First-principles data

We ran r²SCAN on TiTaAl2 (space group Pmmn, no. 59) and found that its enthalpy of formation is -0.3 eV/atom.
When Na2Sn(OH)6 (sodium stannate trihydrate) (space group R-3, no. 148) is calculated with r²SCAN, the enthalpy of formation is -1.4 eV/atom.
When Pt2Ti3Mo2N4 (space group P-3m1, no. 164) is calculated with r²SCAN, the enthalpy of formation is -1.1 eV/atom.
When orthorhombic germanium disulfide (space group Fdd2, no. 43) is calculated with r2SCAN+rVV10, the enthalpy of formation is -0.4 eV/atom. Measurements on GeS2 (phase not stated) find a formation enthalpy of -125.4 kJ/mol (298 K).
When Mg4Ti3O10 (space group I41/a) is calculated with HSE, the enthalpy of formation is -3.0 eV/atom.
We ran r2SCAN+rVV10 on RbNbSe2 (space group P21/m) and found that its enthalpy of formation is -1.1 eV/atom.
We ran HSE on SrCaTiO4 (space group Pbcm) and found that its enthalpy of formation is -3.2 eV/atom.
When Ba16Sr7HgU8O48 (space group I4/mmm, no. 139) is calculated with r²SCAN, the enthalpy of formation is -3.2 eV/atom.
When CdGaF5 (space group C2/c, no. 15) is calculated with HSEsol, the enthalpy of formation is -2.6 eV/atom.
When Ba2NiNbO6 (space group R3m, no. 160) is calculated with r2SCAN+U, the enthalpy of formation is -2.7 eV/atom.
We ran r2SCAN+rVV10 on CsHf2GeTe2 (space group P63/mmc, no. 194) and found that its enthalpy of formation is -1.0 eV/atom.
We ran r²SCAN on ThTcGaH2 (space group P63/mmc, no. 194) and found that its enthalpy of formation is -0.5 eV/atom.
When YIn15N16 (space group I-43m) is calculated with r2SCAN+rVV10, the enthalpy of formation is -0.2 eV/atom.
When Ba12HfO8(O2)6 (space group I4/mmm) is calculated with r²SCAN, the enthalpy of formation is -2.5 eV/atom.
We ran r2SCAN+rVV10 on RbInTe2 (space group I4/mcm) and found that its enthalpy of formation is -0.9 eV/atom.
When Mn2Fe5AuN7 (space group R3m, no. 160) is calculated with r²SCAN, the enthalpy of formation is -0.2 eV/atom.
We ran r2SCAN+rVV10 on orthorhombic indium monosulfide and found that its enthalpy of formation is -0.7 eV/atom. In the lab, it shows a formation enthalpy of -138.1 kJ/mol (298.15 K).
When BiFeO4 (space group Cmmm) is calculated with r2SCAN+U, the enthalpy of formation is -1.3 eV/atom.
We ran r²SCAN on Li2WO4 (lithium tungstate) (space group Fd-3m, no. 227) and found that its enthalpy of formation is -2.4 eV/atom. When Li2WO4 (trigonal, R-3) is measured, the formation enthalpy is -1604 kJ/mol.
We ran r²SCAN on Ti5Pt2B8 (space group Immm, no. 71) and found that its enthalpy of formation is -1.0 eV/atom.
When HfMoSi2 (space group Pbam) is calculated with r²SCAN, the enthalpy of formation is -0.6 eV/atom.
When Cs2CuVTe4 (space group C2/c, no. 15) (treated as non-magnetic) is calculated with r2SCAN+rVV10, the enthalpy of formation is -0.8 eV/atom.
We ran r²SCAN on La3Ir3O11 (space group Pn-3) and found that its enthalpy of formation is -2.2 eV/atom.
We ran r2SCAN+rVV10 on ordered Li2Hg0.5Cd0.5SnS4 (space group P-4, no. 81) and found that its enthalpy of formation is -0.9 eV/atom.